Computed values

* Cs3Sc2NpSe6 (space group #12): r2SCAN+rVV10 number of 5p electrons per cesium atom in filled states 6.0, VBM-referenced center of mass of the occupied Cs 5p partial DOS -9.57 eV, number of 3d electrons per scandium atom in filled states 1.6, number of 6d electrons per neptunium atom in filled states 1.9, number of 5f electrons per neptunium atom in filled states 4.2, VBM-referenced center of mass of the occupied Np 5f partial DOS -0.35 eV
* La3Ag4Sn4 (space group #71): DFT-r2SCAN number of 5s electrons per tin atom in filled states 1.4, centre of gravity of the occupied Sn 5s states with respect to the Fermi energy -7.41 eV, number of 5p electrons per tin atom in filled states 3.1, centre of gravity of the occupied Sn 5p states with respect to the Fermi energy -2.12 eV
* Ca2EuAsCl3 (space group #123): r2SCAN+rVV10 number of 4p electrons per arsenic atom in filled states 4.7, centre of gravity of the occupied As 4p states with respect to the Fermi energy -2.67 eV, number of 3p electrons per chlorine atom in filled states 5.6, centre of gravity of the occupied Cl 3p states with respect to the Fermi energy -6.01 eV
* LaNiRhP2 (space group #129): DFT-r2SCAN number of 5d electrons per lanthanum atom in filled states 2.3, number of 4f electrons per lanthanum atom in filled states 0.2, centre of gravity of the occupied La 4f states with respect to the Fermi energy -2.49 eV, number of 3d electrons per nickel atom in filled states 8.8, centre of gravity of the occupied Ni 3d states with respect to the Fermi energy -2.79 eV, number of 4d electrons per rhodium atom in filled states 8.3
* Ti5CuSn3 (space group #193): DFT-r2SCAN number of 5p electrons per tin atom in filled states 3.2, centre of gravity of the occupied Sn 5p states with respect to the Fermi energy -2.92 eV
* Ca13Pd2 (space group #2): DFT-r2SCAN number of 4d electrons per palladium atom in filled states 9.7, centre of gravity of the occupied Pd 4d states with respect to the Fermi energy -3.34 eV
* Ca2Mg3Pt2In (space group Cm): DFT-r2SCAN number of 5d electrons per platinum atom in filled states 9.4, centre of gravity of the occupied Pt 5d states with respect to the Fermi energy -3.21 eV, number of 5s electrons per indium atom in filled states 1.6, centre of gravity of the occupied In 5s states with respect to the Fermi energy -5.59 eV, number of 5p electrons per indium atom in filled states 2.9, centre of gravity of the occupied In 5p states with respect to the Fermi energy -2.41 eV
* La2Cr2Ge2N (space group #12): DFT-r2SCAN number of 4s electrons per germanium atom in filled states 1.4, centre of gravity of the occupied Ge 4s states with respect to the Fermi energy -8.59 eV, number of 4p electrons per germanium atom in filled states 3.0, centre of gravity of the occupied Ge 4p states with respect to the Fermi energy -2.40 eV, number of 2p electrons per nitrogen atom in filled states 4.0, centre of gravity of the occupied N 2p states with respect to the Fermi energy -3.69 eV
* K2TlPuCl6 (space group #14): r2SCAN+U number of 3p electrons per potassium atom in filled states 6.0, VBM-referenced center of mass of the occupied K 3p partial DOS -12.96 eV, number of 6s electrons per thallium atom in filled states 1.9, VBM-referenced center of mass of the occupied Tl 6s partial DOS -3.89 eV, number of 6p electrons per thallium atom in filled states 0.7, number of 6d electrons per plutonium atom in filled states 1.8
* La3Ga3Ge2 (space group #63): DFT-r2SCAN number of 5d electrons per lanthanum atom in filled states 2.1, centre of gravity of the occupied La 5d states with respect to the Fermi energy -2.04 eV, number of 4f electrons per lanthanum atom in filled states 0.1, centre of gravity of the occupied La 4f states with respect to the Fermi energy -1.71 eV, number of 4s electrons per gallium atom in filled states 1.1, centre of gravity of the occupied Ga 4s states with respect to the Fermi energy -6.62 eV
* CoScO3 perovskite: r2SCAN+U number of 3d electrons per cobalt atom in filled states 7.2, VBM-referenced center of mass of the occupied Co 3d partial DOS -2.31 eV, number of 3d electrons per scandium atom in filled states 1.2, VBM-referenced center of mass of the occupied Sc 3d partial DOS -3.24 eV, number of 2p electrons per oxygen atom in filled states 5.0, VBM-referenced center of mass of the occupied O 2p partial DOS -3.05 eV
* LaZr2Rh2 (space group #139): DFT-r2SCAN number of 5d electrons per lanthanum atom in filled states 2.1, centre of gravity of the occupied La 5d states with respect to the Fermi energy -1.83 eV, number of 4f electrons per lanthanum atom in filled states 0.1, centre of gravity of the occupied La 4f states with respect to the Fermi energy -1.57 eV, number of 4d electrons per zirconium atom in filled states 3.0, centre of gravity of the occupied Zr 4d states with respect to the Fermi energy -2.10 eV
* Ca2Au3Sn (space group #69): DFT-r2SCAN number of 5d electrons per gold atom in filled states 9.8, centre of gravity of the occupied Au 5d states with respect to the Fermi energy -4.52 eV, number of 5s electrons per tin atom in filled states 1.7, centre of gravity of the occupied Sn 5s states with respect to the Fermi energy -7.44 eV, number of 5p electrons per tin atom in filled states 3.5, centre of gravity of the occupied Sn 5p states with respect to the Fermi energy -2.54 eV
* Ba3Sc2TeO9 (space group #186): DFT-r2SCAN number of 5p electrons per barium atom in filled states 5.9, VBM-referenced center of mass of the occupied Ba 5p partial DOS -10.70 eV, number of 3d electrons per scandium atom in filled states 1.3, VBM-referenced center of mass of the occupied Sc 3d partial DOS -2.07 eV, number of 5s electrons per tellurium atom in filled states 0.7, VBM-referenced center of mass of the occupied Te 5s partial DOS -9.02 eV
* Mg8IrGa2 (space group C2/m): DFT-r2SCAN number of 5d electrons per iridium atom in filled states 8.8, centre of gravity of the occupied Ir 5d states with respect to the Fermi energy -2.27 eV, number of 4s electrons per gallium atom in filled states 1.7, centre of gravity of the occupied Ga 4s states with respect to the Fermi energy -6.31 eV, number of 4p electrons per gallium atom in filled states 3.8, centre of gravity of the occupied Ga 4p states with respect to the Fermi energy -2.33 eV
* Sr2SnGeSe4 (space group P2/m): r2SCAN+rVV10 number of 5s electrons per tin atom in filled states 1.9, VBM-referenced center of mass of the occupied Sn 5s partial DOS -5.21 eV, number of 5p electrons per tin atom in filled states 1.7, number of 4s electrons per germanium atom in filled states 2.0, VBM-referenced center of mass of the occupied Ge 4s partial DOS -6.92 eV, number of 4p electrons per germanium atom in filled states 1.7
* Tl2AgPSe4 (space group #82): r2SCAN+rVV10 number of 6s electrons per thallium atom in filled states 1.9, VBM-referenced center of mass of the occupied Tl 6s partial DOS -4.79 eV, number of 6p electrons per thallium atom in filled states 1.0, number of 4d electrons per silver atom in filled states 9.8, VBM-referenced center of mass of the occupied Ag 4d partial DOS -3.84 eV, number of 3p electrons per phosphorus atom in filled states 3.0
* Na2V(CO3)(PO4) (space group #4): r2SCAN+U number of 3d electrons per vanadium atom in filled states 3.1, VBM-referenced center of mass of the occupied V 3d partial DOS -2.15 eV, number of 2p electrons per carbon atom in filled states 1.4, VBM-referenced center of mass of the occupied C 2p partial DOS -7.26 eV, number of 3p electrons per phosphorus atom in filled states 1.0, VBM-referenced center of mass of the occupied P 3p partial DOS -6.68 eV
* ScZr2Pd2 (space group P4/mbm): DFT-r2SCAN number of 3d electrons per scandium atom in filled states 1.7, centre of gravity of the occupied Sc 3d states with respect to the Fermi energy -1.31 eV, number of 4d electrons per zirconium atom in filled states 3.0, centre of gravity of the occupied Zr 4d states with respect to the Fermi energy -1.95 eV, number of 4d electrons per palladium atom in filled states 9.2, centre of gravity of the occupied Pd 4d states with respect to the Fermi energy -3.88 eV
* Pt2AlSi (space group P21/m): DFT-r2SCAN number of 5d electrons per platinum atom in filled states 9.0, centre of gravity of the occupied Pt 5d states with respect to the Fermi energy -4.51 eV, number of 3p electrons per aluminum atom in filled states 2.0, centre of gravity of the occupied Al 3p states with respect to the Fermi energy -4.15 eV, number of 3p electrons per silicon atom in filled states 2.6, centre of gravity of the occupied Si 3p states with respect to the Fermi energy -4.89 eV
* Ca4InGa (space group #15): DFT-r2SCAN number of 5s electrons per indium atom in filled states 1.6, centre of gravity of the occupied In 5s states with respect to the Fermi energy -5.13 eV, number of 5p electrons per indium atom in filled states 3.8, centre of gravity of the occupied In 5p states with respect to the Fermi energy -0.98 eV, number of 4s electrons per gallium atom in filled states 1.6, centre of gravity of the occupied Ga 4s states with respect to the Fermi energy -5.71 eV
* ScInSnF6 (space group #156): r2SCAN+rVV10 number of 5s electrons per tin atom in filled states 1.7, VBM-referenced center of mass of the occupied Sn 5s partial DOS -4.19 eV, number of 5p electrons per tin atom in filled states 0.8, VBM-referenced center of mass of the occupied Sn 5p partial DOS -4.40 eV, number of 2p electrons per fluorine atom in filled states 5.6, VBM-referenced center of mass of the occupied F 2p partial DOS -4.71 eV
* Wadsley–Roth Nb9VO25: DFT-r2SCAN number of 4d electrons per niobium atom in filled states 2.5, VBM-referenced center of mass of the occupied Nb 4d partial DOS -3.69 eV, number of 3d electrons per vanadium atom in filled states 2.9, VBM-referenced center of mass of the occupied V 3d partial DOS -3.30 eV, number of 2p electrons per oxygen atom in filled states 4.8, VBM-referenced center of mass of the occupied O 2p partial DOS -2.37 eV
* Ti4GaSnC2 (space group P-6m2): DFT-r2SCAN number of 3d electrons per titanium atom in filled states 2.8, centre of gravity of the occupied Ti 3d states with respect to the Fermi energy -2.48 eV, number of 4s electrons per gallium atom in filled states 1.3, centre of gravity of the occupied Ga 4s states with respect to the Fermi energy -5.92 eV, number of 4p electrons per gallium atom in filled states 2.3, centre of gravity of the occupied Ga 4p states with respect to the Fermi energy -2.46 eV
* C5H3NOS (space group #14): r2SCAN+rVV10 number of 2p electrons per carbon atom in filled states 2.6, VBM-referenced center of mass of the occupied C 2p partial DOS -5.22 eV, number of 1s electrons per hydrogen atom in filled states 0.6, VBM-referenced center of mass of the occupied H 1s partial DOS -7.22 eV, number of 2p electrons per oxygen atom in filled states 4.7, VBM-referenced center of mass of the occupied O 2p partial DOS -5.10 eV
* C5H16N2O10Te2V2 (space group #2): r2SCAN+U+rVV10 number of 2p electrons per nitrogen atom in filled states 4.0, VBM-referenced center of mass of the occupied N 2p partial DOS -6.81 eV, number of 1s electrons per hydrogen atom in filled states 0.6, VBM-referenced center of mass of the occupied H 1s partial DOS -5.16 eV, number of 3d electrons per vanadium atom in filled states 2.9, VBM-referenced center of mass of the occupied V 3d partial DOS -2.98 eV
* ZnInGa2 (space group #123): DFT-r2SCAN number of 4s electrons per gallium atom in filled states 1.4, centre of gravity of the occupied Ga 4s states with respect to the Fermi energy -5.41 eV, number of 4p electrons per gallium atom in filled states 2.2, centre of gravity of the occupied Ga 4p states with respect to the Fermi energy -3.94 eV
* RbLiZn3O4 (space group #8): DFT-r2SCAN number of 4p electrons per rubidium atom in filled states 5.9, VBM-referenced center of mass of the occupied Rb 4p partial DOS -9.90 eV, number of 3d electrons per zinc atom in filled states 9.9, VBM-referenced center of mass of the occupied Zn 3d partial DOS -4.72 eV, number of 2p electrons per oxygen atom in filled states 5.4, VBM-referenced center of mass of the occupied O 2p partial DOS -2.27 eV
* Pu2Br2F3 (space group C2/m): r2SCAN+U number of 6d electrons per plutonium atom in filled states 1.0, VBM-referenced center of mass of the occupied Pu 6d partial DOS -5.68 eV, number of 5f electrons per plutonium atom in filled states 5.5, VBM-referenced center of mass of the occupied Pu 5f partial DOS -0.98 eV, number of 4p electrons per bromine atom in filled states 5.2, VBM-referenced center of mass of the occupied Br 4p partial DOS -4.18 eV
* MnP-type ZrTe: DFT-r2SCAN number of 4d electrons per zirconium atom in filled states 3.2, centre of gravity of the occupied Zr 4d states with respect to the Fermi energy -2.34 eV, number of 5s electrons per tellurium atom in filled states 1.7, centre of gravity of the occupied Te 5s states with respect to the Fermi energy -12.49 eV, number of 5p electrons per tellurium atom in filled states 4.4, centre of gravity of the occupied Te 5p states with respect to the Fermi energy -4.25 eV
* Rb2Sn3Cl8 (space group #12): r2SCAN+rVV10 number of 4p electrons per rubidium atom in filled states 6.0, VBM-referenced center of mass of the occupied Rb 4p partial DOS -9.77 eV, number of 5s electrons per tin atom in filled states 1.9, VBM-referenced center of mass of the occupied Sn 5s partial DOS -4.53 eV, number of 5p electrons per tin atom in filled states 1.4, number of 3p electrons per chlorine atom in filled states 5.5
* ScAlCO (space group #186): DFT-r2SCAN number of 2p electrons per oxygen atom in filled states 5.1, VBM-referenced center of mass of the occupied O 2p partial DOS -4.95 eV